* monoclinic hafnium oxide (P21/c), N_i center, q = +2, point group C1: PBEsol at r2SCAN's lattice mean distance from N to 2 O neighbours (for the defect's N) 1.369 Å
* monoclinic HZO (Pc), N_O center, C1-symmetry defect of charge +3 at a 3-fold coordinated oxygen site, polar orthorhombic structure with alternating (001) layers of hafnium and zirconium: HSE06 at r2SCAN's lattice (remark: the structure may be metastable in r2SCAN) mean distance from N to 2 O neighbours (for the defect's N) 1.427 Å